Compound	System	Method	Remark	Permeation activation energy EP per atom relative to S₂ gas in its triplet state [eV]
excess sulfur atom in a-Ti₃₇Al₂₇C₃₆	in one cell, at the highest saddle of the easiest endless path, with nearby atoms Al 2.24, Al 2.25, Al 2.35, Ti 3.14, Ti 3.14, Ti 3.28 Å away, without zero-point energy	PBEsol on rescaled r2SCAN geometries	not checked against measurements; a cell of the glass isn't fully settled; the settled glass's own saddles weren't calculated, which makes the barrier unsure; for H in metallic glasses such barriers are mostly above the measured ones; a learned potential made the glass	-0.57